Calculations on a Ga atom (bonded to 4 O; 2.80 Å from the defect) at interstitial H (charge -1; as a hydroxyl; nearest metals Ga at 2.5 Å, Ga at 2.6 Å, Zn at 2.6 Å, Ga at 2.8 Å and Zn at 2.9 Å) in melt-quenched amorphous InGaZnO4 (quench rate 270 K/ps) with HSE06 on r²SCAN geometries (remark: such values missed their lab check; a learned potential made the glass; it may ionize in a larger cell; metals trap two of the electrons, and in HSE06 such forms are almost never as stable as charge +1) yield a quadrupole coupling C_Q of ⁷¹Ga of -19.0 MHz.